Computed values

Within r2SCAN meta-GGA, one hydrogen atom at an oxygen vacancy site in amorphous InGaZnO4 with a low density of 4.75 g/cm³ (H attached to both Ga (1.59 Å) and Zn (2.02 Å), 2.46 Å from the closest O, charge state q = 0) (remark: a learned potential made the glass) is found to have a Bader charge of H of -0.43 e.